| Crystal | System | Method | Result |
|---|---|---|---|
| [Cr(C10H12N2O8)]− in water | distorted octahedral, quartet, ligand bound by 2 amine N and 4 carboxyl O; ligand, in any protonation state: ethylenediaminetetraacetate | B3LYP-D4/C-PCM with no outer waters | E_ZPE 631.2 kJ mol⁻¹; chromium coordination number (CN) 6 |
| [Au(C3H3N2)2]− in water | linear, singlet, ligand bound by 2 ring N; ligand, in any protonation state: pyrazole | B3LYP-D4/C-PCM with no outer waters | E_ZPE 315.0 kJ mol⁻¹; gold coordination number (CN) 2 |